When Sb substituting for Se (next to 1 Ta and 2 W) in a sheet of TaWS2Se2 (1 in 12) is calculated with r2SCAN+SOC (remark: doubtful: it includes the strain energy of another functional's geometry), the ΔE_sub is 2.03 eV.